DFT results

Calculations on PtSeTe [P3m1] with rVV10 (remark: without LO-TO splitting) yield a highest optical phonon frequency at Γ of 178 cm^-1.
With r²SCAN, we obtain for Al₂B₄As₃Sb₃ [P3m1, No. 156] (remark: without LO-TO splitting) a highest optical phonon frequency at Γ of 650 cm^-1.
Calculations on ZrPtAl [P6̄2m, No. 189] with SevenNet-0 (machine-learned potential) (remark: without LO-TO splitting) yield a highest optical phonon frequency at Γ of 276 cm^-1.
Calculations on InGa₃P₂Sb₂ [P4̄m2, No. 115] with HSE (remark: without LO-TO splitting) yield a highest optical phonon frequency at Γ of 333 cm^-1.
With rVV10, we obtain for PF₅ [P6₃/mmc, No. 194] (at 1 GPa) (remark: without LO-TO splitting) a highest optical phonon frequency at Γ of 937 cm^-1.
With DFT-LDA, we obtain for Cs₂Ag₂TiS₄ [C222, No. 21] (remark: without LO-TO splitting) a highest optical phonon frequency at Γ of 420 cm^-1.
Calculations on Pb₂ZrTiO₆ [Cm, No. 8] (-1.5% biaxial strain in the (010) plane) with MACE-MPA-0 (machine-learned potential) (remark: without LO-TO splitting) yield a highest optical phonon frequency at Γ of 723 cm^-1.
With PET-MAD-S 1.6 (machine-learned potential), we obtain for Ca₄AsSe₂Cl [I4/mmm, No. 139] (remark: without LO-TO splitting) a highest optical phonon frequency at Γ of 218 cm^-1.
With SevenNet-l3i5 (machine-learned potential), we obtain for Sc2N [P-3m1] (on the lattice of Sc2O) (remark: without LO-TO splitting) a highest optical phonon frequency at Γ of 440 cm^-1.
With MACE-MPA-0 (machine-learned potential), we obtain for Nb3V3C5N [P4/mmm] (remark: without LO-TO splitting) a highest optical phonon frequency at Γ of 652 cm^-1.
With PET-OMat-S (machine-learned potential), we obtain for NiAu [P4/nmm] (at 4 GPa) (remark: without LO-TO splitting) a highest optical phonon frequency at Γ of 243 cm^-1.
With HSE, we obtain for B₂NP [P4̄m2, No. 115] (at 8 GPa) (remark: without LO-TO splitting) a highest optical phonon frequency at Γ of 984 cm^-1.
With r²SCAN, we obtain for CdHg₄S₅ [Imm2, No. 44] (remark: without LO-TO splitting) a highest optical phonon frequency at Γ of 278 cm^-1.
Calculations on MgPb₄Se₅ [R3m, No. 160] with PET-MAD-S 1.6 (machine-learned potential) (remark: without LO-TO splitting) yield a highest optical phonon frequency at Γ of 299 cm^-1.
Calculations on ZnI2 [P-3m1] (on the lattice of ZnAt2) with DFT-LDA (remark: without LO-TO splitting) yield a highest optical phonon frequency at Γ of 155 cm^-1.
With r²SCAN, we obtain for half-Heusler TaFeSb [F4̄3m, No. 216] (remark: without LO-TO splitting) a highest optical phonon frequency at Γ of 275 cm^-1.
Calculations on Mg₂Zn₂S₃Te [R3m, No. 160] with r²SCAN (remark: without LO-TO splitting) yield a highest optical phonon frequency at Γ of 396 cm^-1.
Calculations on Al₅AsSb₄ [R3m, No. 160] with PET-MAD-S 1.6 (machine-learned potential) (remark: without LO-TO splitting) yield a highest optical phonon frequency at Γ of 354 cm^-1.
Calculations on Ca₃Cu₂Zn₂P₄ [P3̄m1, No. 164] (-4.5% uniaxial strain along [0001], other dimensions held) with PET-MAD-S 1.6 (machine-learned potential) (remark: without LO-TO splitting) yield a highest optical phonon frequency at Γ of 329 cm^-1.
Calculations on Ba₂YZrO₆ [C2/m, No. 12] with GGA-PBEsol (remark: without LO-TO splitting) yield a highest optical phonon frequency at Γ of 711 cm^-1.
With r²SCAN, we obtain for Sc₆TaSbO₂ [Fm3̄m, No. 225] (on the lattice of Sc6TaNbO2) (remark: without LO-TO splitting) a highest optical phonon frequency at Γ of 433 cm^-1.
With r²SCAN+D4, we obtain for LaSeO3Cl [P21/m] (remark: without LO-TO splitting) a highest optical phonon frequency at Γ of 859 cm^-1.
With GGA-PBEsol, we obtain for Pt₃AuAl₈ [Pm3̄m, No. 221] (remark: without LO-TO splitting) a highest optical phonon frequency at Γ of 330 cm^-1.
Calculations on TiTaGaC [P3̄m1, No. 164] (+3% biaxial strain in the (0001) plane) with MACE-MPA-0 (machine-learned potential) (remark: without LO-TO splitting) yield a highest optical phonon frequency at Γ of 553 cm^-1.